Computed values

DFT-r2SCAN gives Ca2CuO3 (space group Immm) (-3% uniaxial strain along [100], other dimensions held) a lowest optical phonon at the zone centre (negative if imaginary) of 164.4 cm⁻¹.